First-principles data

We ran PBEsol on HSE06 geometries on a C–Zr defect pair (C(O)–Zr(Hf)) in baddeleyite-type HfO2 (charge +1, spin 1/2, on the O site with 3 Hf at a mean 2.08 Å, about C1 symmetry, nucleus: Zr with 6 O at 2.08 to 2.22 Å and 1 C at 2.14 Å, part of the defect, 2.14 Å from the atom with the most spin) and found that its ⁹¹Zr quadrupole coupling constant CQ is 55.1 MHz and its site spin magnetisation (Voronoi-cell integration) is 0.035 electrons.

We ran rev-vdW-DF2//r2SCAN+rVV10 on the etch step (*N)3SiF + HF(g) + H2O(g) → (*N)2SiF2 + *NH + H2O(g) (HF breaking the Si-N back bond, with H2O as the proton's relay) on NH2/NH-terminated β-Si3N4(10-10) (4.5 NH2/nm², 4.5 NH/nm²) (1.32 nm² cell) (remark: not checked against measurements) and found that its ΣE(isolated products) − ΣE(isolated reactants) is -0.34 eV and its ΔE on going from isolated reactants to isolated products at the preferred site among those tested is -0.61 eV.

When an O atom (bonded to 3 Zn at 1.87 to 1.90 Å) in amorphous Ga-Zn oxide (Ga:Zn = 1:5) (defect-free, quenched sample 3) is calculated with LAK on r2SCAN geometries (remark: such values missed their lab check; a learned potential made the glass), the electric quadrupole coupling constant C_Q of the O-17 nucleus is 2.43 MHz.

When V_N near the h-BN/1L-WSe2 interface (1.9 Å into the h-BN from interface 1, at a site bonded to 3 B) is calculated with HSE06+D3(BJ) (remark: one site in one model), the M_tot (spin) for charge state 0 is 1 Bohr magnetons, the R_min(B-B) across the vacancy (charge 0) is 2.20 angstrom and the Hirshfeld spin moment of the B atom carrying the most spin, charge state 0 is 0.31 Bohr magnetons.

We ran ωB97M-V/SMD//B3LYP-D4 on hydrolytic cleavage of the silicon–oxygen bond of the SiO2 model compound SiF3-OSi(OH)F2 facilitated by aqueous H3PO4 (3 further explicit waters, etchant at 1 mol/L, associative path) (remark: this method missed its lab check; in ωB97M-V/SMD it lies below a neighboring minimum, so is no barrier from that side) and found that its G(TS3, H transfer) − G(isolated reactants) at 25 °C is 30.6 kJ/mol.

When surface-bound Ru(CH3C(O)CHC(CH2)O) on the aluminum/ruthenium-terminated (110) facet of RuAl is calculated with optB88-vdW//rev-vdW-DF2 (remark: the same calculation in rev-vdW-DF2 missed its lab check), the energy of formation from Ru(s), CH4(g), H2O(g) and H2(g) is 5.01 eV.

We ran transition-state theory on RPBE//r2SCAN+rVV10 on the etch step (*O)SiF3 + HCl(g) + NH3(g) → *OH + NH3(g) + SiClF3(g) (HCl breaking the last Si-O back bond, with NH3 as the proton's relay; once the site has reacted with 2 HF) on α-cristobalite SiO2(101) at a single-silanol coverage of 4.9 groups/nm² (1.63 nm² cell) (remark: r2SCAN+rVV10 missed its lab check on barriers; a higher saddle may lie on the way; a proton is already shared or passed in the adsorbed state; the saddle covers only a later part of the step; this method's largest rise lies between other states) and found that its decadic logarithm of the barrier-crossing rate constant in s⁻¹ from the adsorbed state at 25 °C is -14.7, its decadic logarithm of the barrier-crossing rate constant in s⁻¹ from the adsorbed state at 250 °C is -3.1 and its decadic logarithm of the barrier-crossing rate constant in s⁻¹ from the adsorbed state at 600 °C is 3.1.

We ran r2SCAN on HSE06 geometries on Y on Al's site in wurtzite AlN [P63mc] (charge +1, spin 1/2, about Cs symmetry, nucleus: N with 3 Al at 1.85 to 1.88 Å and 1 Y at 2.14 Å, 3.68 Å from the atom with the most spin, mean of 2 alike) and found that its e²Qq/h (¹⁴N) is -0.92 MHz and its site spin magnetisation (Voronoi-cell integration) is 0.041 electrons.

We ran DD-r2SCAN + one-dimensional multiphonon theory with HSE06 coupling on a Rh dopant on an In site in c-In2O3 (on the In site with 6 O neighbours at a mean 2.18 Å, net spin 2 μB at charge +2 and 1 μB at charge +1) (remark: the carrier changes its orbital on the way; the host also self-traps holes; from an extrapolated curve; the repulsion is overstated; such values missed their lab check badly, and real capture can be far faster) and found that its hole trapping cross-section at 300 K, direct multiphonon mechanism, trap charge +1 before capture is 2.6e-21 cm².

When Ru(CO)2 adsorbed on Ru/Si-terminated CsCl-type RuSi(110) precovered with 8.2 SiCl per nm² (0.97 nm² cell) is calculated with optB88-vdW//rev-vdW-DF2 (remark: the same calculation in rev-vdW-DF2 missed its lab check on clean surfaces; the surface itself rearranges; the layer rearranges into a higher form than its reference, and a lower one may exist; the layer has a lower arrangement that the search missed; the search may have missed a lower arrangement of the layer; the layer is metastable), the energy of formation from Ru(s), CH4(g), H2O(g) and H2(g) is 3.29 eV and the change in adsorbate binding energy from the clean surface (positive = weakened, negative = strengthened) is 0.36 eV.

When interstitial Ni in WO3 [P21/c] is calculated with DD-RSH-CAM, the minimum Ni–O interatomic distance in charge state +4 is 2.11 angstrom, the minimum Ni–O interatomic distance in charge state +3 is 1.79 angstrom, the minimum Ni–O interatomic distance in charge state +2 is 2.06 angstrom and the minimum Ni–O interatomic distance in charge state 0 is 2.05 angstrom.

We ran harmonic transition-state theory on RPBE//rev-vdW-DF2 on the reaction TiCpCl3* + SiI3* → TiCpCl2* + SiClI3* on Si/Ti-terminated Ti5Si3(0001) (remark: the program warned about an electronic state; an adsorbate's ring lies on the surface, and has nearly left its metal; an adsorbed state has a lower form, perhaps behind a barrier; a pose with a barely broken bond is lower; the path may rise further; a much lower path may exist; only an estimate, as no saddle converged; further bonds break past the saddle) and found that its log10(k_rev/s⁻¹) at 300 °C, per site at unit coverages is 5.5.

We ran ωB97M-V/C-PCM//B3LYP-D4 on the aqueous cleavage of the Ga-O bond of Ga(OH)2(H2O)-OSn(OH)3 (a cluster model of an oxide of In, Ga, Zn or Sn, such as IGZO or ITO) by oxalic acid (3 further explicit waters, etchant at 1 mol/L, a path on which the metal first binds the new group) (remark: this method missed its lab check; the change with temperature is unreliable; the metal has fewer neighbors than in many solids, so may react far more easily than its film; the metal may hold too few waters; ωB97M-V's barriers on metals are below measured ones; forms with a further bridge, which can be much lower, were left out) and found that its log10(k_Eyring/s⁻¹) per bond at 80 °C with 1 mol/L etchant is 5.0.

When GaN:In (8.33 cat%), layered hexagonal structure with the layers fixed flat (clamped to the wurtzite phase's (0001) plane at -2% biaxial strain, one quasi-random Ga44In4N48 cell) is calculated with LDA (remark: not checked against measurements), the unit-cell dimension a is 3.118 angstrom and the c-axis length is 5.547 angstrom.

When a surface Zr atom (bonded to 6 O, and to O of the adsorbate; 1.3 Å below the adsorbate-free surface's top heavy atom) beside the adsorbed product of the step O-Hf(NMe2)3* + H2O → O-Hf(NMe2)2(OH)* + HNMe2 (earlier: Hf(NMe2)4 binds at O-H and loses NMe2 as HNMe2) on (-111)-oriented monoclinic ZrO2 after surface hydroxylation (4.5 × 10¹⁴ OH/cm² in bridging sites) (coverage 0.75 per nm²) is calculated with HSE06 ΔSCF on r2SCAN+rVV10 geometries (remark: its lab check passed, but had no case like this; its calibration, in a metal, may not carry over; the product may have lower forms; less sure, as electrons probably drifted into a level that the hole pulls down; less sure for a transition metal in a compound), the Zr 3d5/2 core-level binding energy (CLBE, from the surface's pre-adsorption vacuum level, aligned to one measured peak) is 186.47 eV.

We ran harmonic transition-state theory on r2SCAN+rVV10//rev-vdW-DF2 on the reaction Ni(dmap)2* → Ni(dmap)* + dmap* on Ni/Si-terminated NiSi(111) precovered with 5.2 Cl per nm² (1.54 nm² cell, dmap: 1-dimethylamino-2-propoxide) (remark: the same calculation in rev-vdW-DF2 missed its lab check on clean surfaces' barriers; the layer rearranges into a higher form than its reference, and a lower one may exist; the search may have missed a lower arrangement of the layer; a lower path may have been missed; may be too fast, as any rise to the separated fragments isn't counted) and found that its log10 of the rate constant of the forward reaction in s⁻¹ at 200 °C is 8.0, its log10 of the rate constant of the forward reaction in s⁻¹ at 300 °C is 8.9, its log10 of the rate constant of the forward reaction in s⁻¹ at 400 °C is 9.5 and its base-10 logarithm of the reaction probability per incident gas molecule at 300 °C, if not blocked by the layer is 0.0.

When the band of the skeletal bend at C bonded to Co, Ir and O (mixed with the symmetric Co-C stretch of CH bonded to two C and Co; skeletal bend at Ir bonded to C, Co and 9 Ir; the 3rd highest in wavenumber of 3 such; one mode per cell) at the reacting site after the step CoCp(CO)2 → Co(C5H5)(CO)* + CO* on Ir(111) (clean) (1.0 nm² cell) is calculated with r2SCAN+rVV10 (remark: not checked against measurements; the product may have lower forms), the infrared band strength per cell for out-of-plane polarisation is 0.0 km/mol.

We ran r²SCAN on a vacancy–H defect pair (Vac(Ti)–H(i)) in rutile TiO2 (charge -3, Cs symmetry, atom: the defect's H, with 1 O as neighbours) (remark: the perfect host has unstable modes in r2SCAN) and found that its d(H···O) to the closest acceptor that O–H points towards is 2.21 angstrom, its D···A distance (O–H···O, nearest acceptor faced by the bond) is 3.07 angstrom and its O-H···O angle to the nearest acceptor that the O-H bond points toward is 146 degrees.

We ran HSE06 on a Mn–vacancy defect pair (Mn(Ga)–Vac(N)) in GaN (charge 0, spin 5/2, about Cs symmetry, nucleus: N with 4 Ga at 1.94 to 1.97 Å, 3.16 Å from the atom with the most spin) and found that its ¹⁴N isotropic hyperfine coupling constant is 1.60 MHz, its ¹⁴N anisotropic hyperfine constant b (A∥ = a + 2b) is 0.35 MHz, its e²Qq/h (¹⁴N) is 0.75 MHz, its EFG asymmetry parameter η is 0.06, its site spin magnetisation (Voronoi-cell integration) is 0.026 electrons and its integrated s spin density inside the atomic PAW sphere is 0.003 electrons.

When Ag at a substitutional site in diamond (C) (net spin 2 μB at charge +1 and 3 μB at charge 0) is calculated with r²SCAN (remark: the spin is unsure; such barriers missed their lab check, and real ones can be far lower), the Marcus barrier height for hole trapping at the defect with charge 0 is 1.55 eV.

We ran PBEsol + non-self-consistent spin-orbit coupling on an isolated 0.68 nm thick (111) slab of Pt [Fm-3m] (3 atomic layers, with 7.5 O atoms/nm² adsorbed in an ordered layer on the top face) and found that its Fermi-level DOS normalized per conductor atom is 1.17 states/(eV atom).

When a Si dopant on an Al site in sapphire (Al2O3) (net spin 1 μB at charge 0 and 0 μB at charge -1, in a metastable form at charge -1) is calculated with r²SCAN (remark: one charge is never the lowest (negative U); such values missed their lab check), the PL FWHM (0 K, hole capture, initial charge -1) is 0.85 eV.

When Cd at a substitutional site in Si (net spin 2 μB at charge 0 and 1 μB at charge -1) is calculated with HSE06 (remark: the spin is unsure; such energies were too low in their lab check), the Eem for electron capture at q = 0 (vertical, if radiative) is 0.53 eV, the vertical excitation energy from the defect level to the CBM, initial charge state -1 is 0.77 eV, the vertical transition energy for radiative hole capture, initial charge state -1 is 0.36 eV and the vertical photoionisation energy for hole release from charge state 0 is 0.61 eV.

We ran rev-vdW-DF2 on *HCOOH → *COOH + *H on Ru(10-15) predosed with oxygen to 8.9 atoms nm⁻² (1.35 nm² cell) (remark: this method missed its lab check on clean surfaces' barriers; the layer rearranges into a higher form than its reference, and a lower one may exist; the search may have missed a lower arrangement of the layer; any barrier to entering the layer is left out) and found that its apparent activation energy relative to the gas-phase reactant is 0.02 eV.

We ran r²SCAN on a Ga atom (neighbours O at 1.83, 1.85 and 1.87 Å; H at 1.64 Å; nearest metal Ga at 2.98 Å; 1.64 Å from the defect) at an O vacancy holding two H (charge +2; as one H on metal and a hydroxyl; the missing O was bonded to 2 Ga and 1 Zn; nearest metals Ga at 1.8 Å, Zn at 1.9 Å, Ga at 2.8 Å, Ga at 3.2 Å and In at 3.5 Å) in amorphous phase of In-Ga-Zn-O with 10:1:1 cation stoichiometry (remark: such values missed their lab check; a learned potential made the glass) and found that its ⁷¹Ga NMR quadrupolar coupling parameter C_Q is -8.0 MHz and its EFG asymmetry parameter η is 0.54.

When AlH(CH3)2I_ads + Cu_ads → AlH(CH3)I_ads + Cu(CH3)_ads on the θ-CuAl2(101) surface terminated by both Al and Cu is calculated with RPBE//rev-vdW-DF2 (remark: a bond is so stretched that an adsorbate may be little more than its pieces; the barrier may be far too high, as the path may not begin at the reactant's lowest pose; only an estimate, as no saddle converged; further bonds break past the saddle), the energy barrier measured from the isolated adsorbed reactants is 1.16 eV.

We ran HSE06 on r2SCAN+rVV10 geometries on Ga-doped m-Hf0.5Zr0.5O2 (P21/c), 12.5 cat% Ga, with 3.12% compensating O vacancies (clamped to the polar phase's (111) plane at 0% biaxial strain, in its own lowest orientation, one quasi-random Hf14Zr14Ga4O62 cell) (remark: not checked against measurements; the monoclinic phase is strongly distorted) and found that its relative energy (polar Pca2_1 film = 0) is -0.2 meV per formula unit.

When AlCl3* → AlCl2* + Cl*, Al/Sc-terminated Al3Sc(111), 2.5 Me-amd nm⁻² precoverage (2.03 nm² cell, Me-amd: N,N'-dimethylacetamidinate) is calculated with optB88-vdW//rev-vdW-DF2 (remark: the same calculation in rev-vdW-DF2 missed its lab check on clean surfaces' barriers; the layer rearranges into a higher form than its reference, and a lower one may exist; the saddle has no imaginary mode on a rigid slab), the activation energy from the adsorbed reactant is 0.46 eV.

When a Cr dopant on a Si site in ZrSi2 [Cmcm] (the lowest of the inequivalent sites, rich limits set by the pure elements or spontaneous vacancies, ignoring other compounds) is calculated with RPBE on r2SCAN geometries (remark: not checked against measurements), the solution energy of Cr under Zr-rich conditions, relative to bulk Cr is 0.52 eV and the solution energy of Cr under Si-rich conditions, relative to bulk Cr is 1.35 eV.

When lithium and titanium co-doped GaN, hexagonal BN-like polymorph with planarity enforced, 12.5% and 25% of cation sites respectively (stress-free, one quasi-random Ga30Ti12Li6N48 cell) is calculated with PBEsol (remark: not checked against measurements), the unit-cell dimension a is 3.370 angstrom and the c-axis length is 4.485 angstrom.

When the reaction MoOCl4* → MoCl4* + O* on Si-terminated Mo3Si(110) precovered with 8.9 Si per nm² (1.35 nm² cell) is calculated with harmonic transition-state theory on RPBE//rev-vdW-DF2 (remark: an adsorbed state may be short-lived; it may split as it lands; the surface itself rearranges; only an estimate, as no saddle converged; may be too fast, as any rise to the separated fragments isn't counted), the log10 of the rate constant of the forward reaction in s⁻¹ at 200 °C is 3.8, the log10 of the rate constant of the forward reaction in s⁻¹ at 300 °C is 5.5 and the log10 of the rate constant of the forward reaction in s⁻¹ at 400 °C is 6.7.

We ran HSE06 on r2SCAN geometries on an In atom (with a share of the trapped electrons; neighbours O at 2.11, 2.25 and 2.30 Å; nearest metal Zn at 2.88 Å; 2.44 Å from the defect) at interstitial H (charge -1; as a hydroxyl; nearest metals Zn at 2.3 Å, In at 2.4 Å, Zn at 2.5 Å, Zn at 2.6 Å and In at 3.1 Å) in amorphous In-Zn-O with In:Zn = 1:2 (remark: such values missed their lab check, which had only other elements; a learned potential made the glass; it may ionize in a larger cell; metals trap two of the electrons, and in HSE06 such forms are almost never as stable as charge +1; includes a lasting rearrangement of the glass) and found that its quadrupole coupling constant C_Q of ¹¹⁵In is -286 MHz and its EFG asymmetry parameter η is 0.58.